Computed values

Rb2PdI2Br2 [Pmm2] by r2SCAN+rVV10 → nearest neighbours (Pd–Br) 2.50 Å, nearest neighbours (Pd–I) 2.61 Å, nearest neighbours (Rb–Br) 3.46 Å
RbK2CdF5 [Immm] by r²SCAN → hole mass (along a) 0.66 m_e, hole mass (along b) 19 m_e
Cs3La3UTe8 [R-3m] by r2SCAN+rVV10 → net magnetic moment 0.13 μB per atom
Co3Rh2 [C2/m] by r²SCAN → field gradient Vzz (Rh) -1.56 ×10²¹ V/m², field gradient's asymmetry (Rh) 0.06
C18H20CuN2O4 [P-1] by HSE → sizes of the largest moments within atomic spheres (Cu) 0.71 μB
Cu4Zn5 [I4/mmm] by r²SCAN → absorption of a small sphere in water (400 to 700 nm) 17 μm²/μm³, absorption of a small sphere in water (700 to 1350 nm) 1.8 μm²/μm³
BaFePu2N4 [Cmcm] by r²SCAN → mean Bader basin volume (Ba) 23.6 Å³, mean Bader basin volume (Fe) 10.0 Å³, mean Bader basin volume (Pu) 17.3 Å³, mean Bader basin volume (N) 14.1 Å³
NdTeF [P4/nmm] by r²SCAN → electron mass (in the ab plane) 0.28 m_e, electron mass (along c) 1.1 m_e
CuAuSe3S [P21/m] by r²SCAN → electron mass (at 5° from c) 0.17 m_e, electron mass (at 5° from the normal to the bc plane) 0.77 m_e, electron mass (along b) 2.1 m_e
Rh2In2Ga [Immm] by r²SCAN → elastic constant (C44) 42.3 GPa, elastic constant (C55) 51.8 GPa, elastic constant (C66) 81.1 GPa
MgGaSn [I4mm] by r²SCAN → states at Fermi level with spin-orbit coupling 0.41 per eV per atom
potassium zirconium phosphate [R-3c] by r²SCAN → bulk modulus 123 GPa